Simulation summary

rhombohedral TaTiCN (space group R3m, No. 160) by HSE06 → calculated band gap 0.00 eV
tetragonal Lu3Ru2In (space group P4/mmm, No. 123) by r2SCAN → calculated band gap 0.00 eV
orthorhombic Ta3V2W (space group Cmmm, No. 65), lattice fixed to that of Ta3Nb2W by r2SCAN → calculated band gap 0.00 eV
rhombohedral Ag2BaGeCl6 (space group R3, No. 146) by WC → calculated band gap 2.66 eV
monoclinic Ca6Se3S2 (space group C2/m, No. 12) by WC → calculated band gap 0.17 eV
D023 Pd3In, under biaxial strain of +2% in the (100) plane by PBEsol → calculated band gap 0.00 eV
monoclinic Sr6Bi3IBr2 (space group C2/m, No. 12), under biaxial strain of +3% in the (001) plane by HLE17 → calculated band gap 1.64 eV
hexagonal KCaSb (space group P6_3/mmc, No. 194) by r2SCAN → calculated band gap 0.80 eV
tetragonal Ta3Se2 (space group I4/mmm, No. 139) by HSE06 → calculated band gap 0.00 eV
tetragonal KLiCdSe2 (space group I-4m2, No. 119) by GW (G₀W₀@r2SCAN) → calculated band gap 2.77 eV
monoclinic Li2SrI4 (space group C2/m, No. 12) by HSE06 → calculated band gap 5.06 eV
hexagonal ZrPt6Si4 (space group P-6m2, No. 187), lattice fixed to that of ZrNi6Si4 by BEEF-vdW → calculated band gap 0.00 eV
trigonal Sn2PtS5Se (space group P3m1, No. 156) by CAM-B3LYP → calculated band gap 3.96 eV
In2Ga3P4Sb (space group R3m), -1.6% biaxial strain in the (0001) plane by PBE0 → calculated band gap 1.02 eV
trigonal WRe2S5Te (space group P3m1, No. 156) by LDA → calculated band gap 0.00 eV
GaAl2As2Sb (space group Imm2) by LDA → calculated band gap 0.96 eV